Computed values

When the reaction Si3H8(g) + H* → SiH3* + Si2H6(g) (exchange with a surface group; the molecule's Si atom gives one of its own H atoms to the leaving group, and takes the surface's) at a surface Ge atom next to Ge on Si(001) surface with a 2×1 surface unit cell and H termination (2.36 nm² simulation cell) is calculated with transition-state theory on RPBE//r2SCAN+rVV10 (remark: not checked against measurements), the log10 of the gas-surface reaction rate in s⁻¹ per free site at a reactant gas pressure of 1 Torr and 400 °C is -13.9, the log10 of the gas-surface reaction rate in s⁻¹ per free site at a reactant gas pressure of 1 Torr and 600 °C is -10.3, the log10 of the gas-surface reaction rate in s⁻¹ per free site at a reactant gas pressure of 1 Torr and 800 °C is -8.0 and the log10 of the gas-surface reaction rate in s⁻¹ per free site at a reactant gas pressure of 1 Torr and 1000 °C is -6.4.
When the etch step (*O)Si(OH)3 + H3PO4(g) → *OH + Si(OH)3(OPO(OH)2)(g) (H3PO4 breaking the last Si-O back bond; once the site has reacted with 1 H2O) on α-quartz SiO₂(0001) with a geminal silanol density of 9.7 nm⁻² (lateral cell size: 1.44 nm²) is calculated with transition-state theory on rev-vdW-DF2//r2SCAN+rVV10 (remark: r2SCAN+rVV10 missed its lab check on barriers; a barrierless path may exist; a higher saddle may lie on the way; the products lie above the transition state), the log₁₀[r(1 Torr, 250 °C)/s⁻¹] for reaction from the gas phase (r per free site) is -5.8, the log₁₀[r(1 Torr, 600 °C)/s⁻¹] for reaction from the gas phase (r per free site) is -4.4, the log₁₀[k(25 °C)/s⁻¹] for reaction from the adsorbed complex is -13.4, the log₁₀[k(250 °C)/s⁻¹] for reaction from the adsorbed complex is -3.1 and the log₁₀[k(600 °C)/s⁻¹] for reaction from the adsorbed complex is 2.3.
We ran transition-state theory on ωB97M-V//r2SCAN+rVV10 on the etch step (*Ge)(*Si)(*SiH)SiF + HF(g) → (*Si)(*SiH)SiF2 + *GeH (HF breaking the Si-Ge back bond; Ge in place of one of the site's Si neighbours) on Si(100)-(2×1) surface with every surface dimer terminated by one H per atom (in-plane supercell area: 1.18 nm2) (remark: r2SCAN+rVV10 missed its lab check on barriers) and found that its log10 of the rate of passing over the activation barrier in s⁻¹ per available site, gas reactant at 1 Torr, 25 °C is -18.1, its log10 of the rate of passing over the activation barrier in s⁻¹ per available site, gas reactant at 1 Torr, 250 °C is -9.1, its log10 of the rate of passing over the activation barrier in s⁻¹ per available site, gas reactant at 1 Torr, 600 °C is -4.1, its log10 of the rate coefficient in s⁻¹ for crossing the activation barrier from the adsorbed state, 25 °C is -14.1, its log10 of the rate coefficient in s⁻¹ for crossing the activation barrier from the adsorbed state, 250 °C is -2.8 and its log10 of the rate coefficient in s⁻¹ for crossing the activation barrier from the adsorbed state, 600 °C is 3.2.
We ran transition-state theory on r2SCAN+rVV10 on the etch step (*N)2(*NH)SiF + HF(g) → (*N)(*NH)SiF2 + *NH (HF breaking the Si-N back bond (to *N)) on β-Si₃N₄(0001) with a mixed termination of 6.0 OH nm⁻² and 6.0 NH nm⁻² (lateral cell size: 1.50 nm²) (remark: this method missed its lab check on barriers; the saddle may be that of another motion; the surface is metastable, as it has a lower form) and found that its log₁₀[r(1 Torr, 25 °C)/s⁻¹] for reaction from the gas phase (r per free site) is -10.2, its log₁₀[r(1 Torr, 250 °C)/s⁻¹] for reaction from the gas phase (r per free site) is -5.1, its log₁₀[r(1 Torr, 600 °C)/s⁻¹] for reaction from the gas phase (r per free site) is -2.3, its log₁₀[k(25 °C)/s⁻¹] for reaction from the adsorbed complex is -9.0, its log₁₀[k(250 °C)/s⁻¹] for reaction from the adsorbed complex is -0.2 and its log₁₀[k(600 °C)/s⁻¹] for reaction from the adsorbed complex is 4.5.
We ran transition-state theory on HSE06-D3(BJ)//r2SCAN+rVV10 with a CCSD(T) cluster correction on the reaction SnCl2(g) + H* → SnHCl2* (insertion in a surface bond) at a surface Ge atom on Ge(110)-H surface (1.36 nm² simulation cell) (remark: not checked against measurements) and found that its log10 of the gas-surface reaction rate in s⁻¹ per free site at a reactant gas pressure of 1 Torr and 300 °C is -7.1, its log10 of the gas-surface reaction rate in s⁻¹ per free site at a reactant gas pressure of 1 Torr and 400 °C is -5.8, its log10 of the gas-surface reaction rate in s⁻¹ per free site at a reactant gas pressure of 1 Torr and 500 °C is -4.8, its lg(k/s⁻¹), adsorbed state → TS, at 300 °C is -1.1, its lg(k/s⁻¹), adsorbed state → TS, at 400 °C is 0.9 and its lg(k/s⁻¹), adsorbed state → TS, at 500 °C is 2.5.
When the reaction SiH2(g) + H* → SiH3* (insertion in a surface bond) at a surface C atom on 4H-SiC(0001̄):H (0.98 nm² simulation cell) is calculated with transition-state theory on rev-vdW-DF2//r2SCAN+rVV10 (remark: not checked against measurements; a structure isn't fully relaxed), the log10 of the gas-surface reaction rate in s⁻¹ per free site at a reactant gas pressure of 1 Torr and 1100 °C is 2.6, the log10 of the gas-surface reaction rate in s⁻¹ per free site at a reactant gas pressure of 1 Torr and 1350 °C is 2.7 and the log10 of the gas-surface reaction rate in s⁻¹ per free site at a reactant gas pressure of 1 Torr and 1600 °C is 2.8.
We ran transition-state theory on ωB97M-V//r2SCAN+rVV10 on the ligand transfer F* + HCl → Cl* + HF, which hands Cl to a top Al atom (originally bonded to 5 F) on α-AlF₃(112̄0) (in-plane supercell area: 1.39 nm2) (remark: r2SCAN+rVV10 missed its lab check on barriers; a lower path may exist; the products lie above the transition state) and found that its log10 of the rate of passing over the activation barrier in s⁻¹ per available site, gas reactant at 1 Torr, 150 °C is 4.8, its log10 of the rate of passing over the activation barrier in s⁻¹ per available site, gas reactant at 1 Torr, 250 °C is 4.3, its log10 of the rate of passing over the activation barrier in s⁻¹ per available site, gas reactant at 1 Torr, 350 °C is 4.0, its log10 of the rate coefficient in s⁻¹ for crossing the activation barrier from the adsorbed state, 150 °C is 7.4, its log10 of the rate coefficient in s⁻¹ for crossing the activation barrier from the adsorbed state, 250 °C is 8.5 and its log10 of the rate coefficient in s⁻¹ for crossing the activation barrier from the adsorbed state, 350 °C is 9.2.